Calculated properties

Ba<sub>3</sub>Bi<sub>4</sub>O<sub>12</sub> (barium bismuth oxide) (space group Im-3m), wavelength: 633, thickness: 10 | PBEsol | reflectance difference between polarizations at 633 nm 0 points | ⟨σ<sub>abs</sub>⟩/V over the 400–700 nm band for a small sphere in H₂O 11.3 μm² per μm³ | ⟨σ<sub>abs</sub>⟩/V over the 700–1350 nm band for a small sphere in H₂O 25.2 μm² per μm³ | mean imaginary relative permittivity ε″ due to interband transitions in the 800–2500 nm range 4.4
K<sub>6</sub>SrBi intermetallic (space group P4/nmm), wavelength: 633, thickness: 10 | r2SCAN | reflectance difference between polarizations at 633 nm 22 points | a* − b* 13
C<sub>8</sub>H<sub>8</sub>Br (space group C222) | r2SCAN | reflectance difference between polarizations at 633 nm 87 points
LaB<sub>2</sub>C<sub>2</sub> (space group P4/mbm) | r2SCAN | reflectance difference between polarizations at 633 nm 3 points | mean imaginary relative permittivity ε″ due to interband transitions in the 800–2500 nm range 4.0 | ⟨σ<sub>abs</sub>⟩/V over the 700–1350 nm band for a small sphere in H₂O 19.6 μm² per μm³ | ⟨σ<sub>abs</sub>⟩/V over the 400–700 nm band for a small sphere in H₂O 15.8 μm² per μm³
MgSc3Ti9N14 (space group R3) | r2SCAN | reflectance difference between polarizations at 633 nm 1 points | mean imaginary relative permittivity ε″ due to interband transitions in the 800–2500 nm range 13.3 | ⟨σ<sub>abs</sub>⟩/V over the 700–1350 nm band for a small sphere in H₂O 18.5 μm² per μm³ | ⟨σ<sub>abs</sub>⟩/V over the 400–700 nm band for a small sphere in H₂O 12.3 μm² per μm³
Ca2Y2TeSe3 (space group R-3m) | r2SCAN | reflectance difference between polarizations at 633 nm 48 points | mean imaginary relative permittivity ε″ due to interband transitions in the 800–2500 nm range 9.1 | ⟨σ<sub>abs</sub>⟩/V over the 700–1350 nm band for a small sphere in H₂O 18.9 μm² per μm³ | ⟨σ<sub>abs</sub>⟩/V over the 400–700 nm band for a small sphere in H₂O 15.9 μm² per μm³
L10 CuNi | r2SCAN | reflectance difference between polarizations at 633 nm 0 points | a* − b* -2.0
CrO<sub>2</sub> (chromium oxide) (space group I4/m) | r2SCAN | reflectance difference between polarizations at 633 nm 4 points | a* − b* 9.0
B2 PtHf | r2SCAN | reflectance difference between polarizations at 633 nm 0 points | mean imaginary relative permittivity ε″ due to interband transitions in the 800–2500 nm range 28.2 | ⟨σ<sub>abs</sub>⟩/V over the 700–1350 nm band for a small sphere in H₂O 3.8 μm² per μm³ | ⟨σ<sub>abs</sub>⟩/V over the 400–700 nm band for a small sphere in H₂O 35.0 μm² per μm³
Ca2Nd2TeSe3 (space group I4/mmm) | r2SCAN | reflectance difference between polarizations at 633 nm 2 points | mean imaginary relative permittivity ε″ due to interband transitions in the 800–2500 nm range 0.4 | ⟨σ<sub>abs</sub>⟩/V over the 700–1350 nm band for a small sphere in H₂O 33.2 μm² per μm³ | ⟨σ<sub>abs</sub>⟩/V over the 400–700 nm band for a small sphere in H₂O 7.6 μm² per μm³
MgZr6Al3C8 (space group Pm), wavelength: 633, thickness: 10 | r2SCAN | reflectance difference between polarizations at 633 nm 30 points
Ba<sub>4</sub>Bi<sub>3</sub>SnO<sub>12</sub> (barium bismuth tin oxide) (space group Im-3m) | r2SCAN | reflectance difference between polarizations at 633 nm 0 points | mean imaginary relative permittivity ε″ due to interband transitions in the 800–2500 nm range 4.7 | ⟨σ<sub>abs</sub>⟩/V over the 700–1350 nm band for a small sphere in H₂O 24.0 μm² per μm³ | ⟨σ<sub>abs</sub>⟩/V over the 400–700 nm band for a small sphere in H₂O 6.0 μm² per μm³
Mg2PdAgGeSb (space group Pmm2) | r²SCAN+rVV10 | reflectance difference between polarizations at 633 nm 4 points | a* − b* 60
LaNb<sub>3</sub>O<sub>8</sub> (lanthanum niobium oxide) (space group Amm2) | r2SCAN | reflectance difference between polarizations at 633 nm 48 points | mean imaginary relative permittivity ε″ due to interband transitions in the 800–2500 nm range 1.2 | ⟨σ<sub>abs</sub>⟩/V over the 700–1350 nm band for a small sphere in H₂O 21.4 μm² per μm³ | ⟨σ<sub>abs</sub>⟩/V over the 400–700 nm band for a small sphere in H₂O 9.7 μm² per μm³
Li<sub>4</sub>Bi<sub>3</sub> intermetallic (space group Immm) | r2SCAN | reflectance difference between polarizations at 633 nm 86 points
AlZr6N8 (space group Fm-3m) | r2SCAN | reflectance difference between polarizations at 633 nm 0 points | mean imaginary relative permittivity ε″ due to interband transitions in the 800–2500 nm range 0.4 | ⟨σ<sub>abs</sub>⟩/V over the 700–1350 nm band for a small sphere in H₂O 33.5 μm² per μm³ | ⟨σ<sub>abs</sub>⟩/V over the 400–700 nm band for a small sphere in H₂O 10.9 μm² per μm³
3R-NbS<sub>2</sub> (space group R3m) | r2SCAN | reflectance difference between polarizations at 633 nm 9 points
InGaVO<sub>4</sub> (indium gallium vanadium oxide) (space group R3m) | r2SCAN | reflectance difference between polarizations at 633 nm 39 points | mean imaginary relative permittivity ε″ due to interband transitions in the 800–2500 nm range 4.2 | ⟨σ<sub>abs</sub>⟩/V over the 700–1350 nm band for a small sphere in H₂O 19.8 μm² per μm³ | ⟨σ<sub>abs</sub>⟩/V over the 400–700 nm band for a small sphere in H₂O 20.9 μm² per μm³
Sn<sub>2</sub>S<sub>3</sub> (tin sulfide) (space group R-3m) | r²SCAN+rVV10 | reflectance difference between polarizations at 633 nm 18 points | mean imaginary relative permittivity ε″ due to interband transitions in the 800–2500 nm range 14.9 | ⟨σ<sub>abs</sub>⟩/V over the 700–1350 nm band for a small sphere in H₂O 12.9 μm² per μm³ | ⟨σ<sub>abs</sub>⟩/V over the 400–700 nm band for a small sphere in H₂O 6.4 μm² per μm³